orthorhombic InWO4 (Cmmm, no. 65) | RPA@r2SCAN | energy of formation: -1.92 eV per atom
rhombohedral MgCd4S2Te3 (R3m, no. 160) | rSCAN (remark: doubtful: it includes the strain energy of another functional's geometry) | energy of formation: -0.72 eV per atom
monoclinic Sb2PS2 (C2/m, no. 12) | r2SCAN+D3(BJ) | energy of formation: -0.25 eV per atom
orthorhombic NbSb2 (Immm, no. 71) | PET-MAD-S 1.6 (machine-learned potential) (remark: doubtful: it relaxed to a cell whose proportions differ from the given one's by over 8%) | energy of formation: 0.37 eV per atom
tetragonal Hg4S3Se (I4/mmm, no. 139) | PET-MAD-S 1.6 (machine-learned potential) | energy of formation: -0.09 eV per atom
tetragonal Ta4GaSi (I422, no. 97) | MS2 (remark: doubtful: it includes the strain energy of another functional's geometry) | energy of formation: -0.36 eV per atom
Ag3Si (Cmmm) | PBEsol | energy of formation: 0.15 eV per atom
hexagonal LaCu2Sn3 (P6/mmm, no. 191) | HSE06 | energy of formation: -0.25 eV per atom
BeZnCdTe3 (Cc) | LDA | energy of formation: -0.35 eV per atom
cubic CuPdZnGa (F-43m, no. 216) | r2SCAN | energy of formation: -0.34 eV per atom
monoclinic Nb4AsP3 (C2, no. 5) | mBEEF (remark: doubtful: it includes the strain energy of another functional's geometry) | energy of formation: -0.92 eV per atom
orthorhombic CdHg2S2Se (Cmc21, no. 36) | r2SCAN | energy of formation: -0.42 eV per atom
monoclinic Cs2K2GaI5 (C2, no. 5) | AM05 (remark: doubtful: it includes the strain energy of another functional's geometry) | energy of formation: -1.29 eV per atom
orthorhombic Mg2Mn2SiGe (Imma, no. 74) | PBEsol (remark: not the ground state) | energy of formation: -0.24 eV per atom
monoclinic NaHS (P21/m, no. 11) | PET-OMat-S (machine-learned potential) | energy of formation: -0.71 eV per atom [experiment: NaHS (R-3m): formation enthalpy = -56.5 kcal/mol (298 K)]
rhombohedral CsBaF3 (R3c, no. 161) | PET-MAD-S 1.6 (machine-learned potential) | energy of formation: -3.63 eV per atom
BaRuAs (P4/nmm) | rMS-RPBEl | energy of formation: -0.69 eV per atom
Sc4Au4CuAg3 (I4mm) | r2SCAN+SOC | energy of formation: -0.62 eV per atom
tetragonal Ti4C5 (I4/m, no. 87) | MS-B86bl (remark: doubtful: it includes the strain energy of another functional's geometry) | energy of formation: -0.07 eV per atom
tetragonal BaSrTa2N2O4 (I4mm, no. 107) | r2SCAN+rVV10 | energy of formation: -2.68 eV per atom
rhombohedral CaLa2Ir (R-3m, no. 166) | PET-OMat-S (machine-learned potential) | energy of formation: -0.44 eV per atom
ZnNb2B6 (P6/mmm) | BEEF-vdW | energy of formation: -0.37 eV per atom
hexagonal Zr4Al7B (P-6m2, no. 187) | r2SCAN+D3(BJ)-ATM | energy of formation: -0.41 eV per atom
Ca2MgSi3 (R-3m) | r2SCAN+D3(BJ)-ATM | energy of formation: -0.33 eV per atom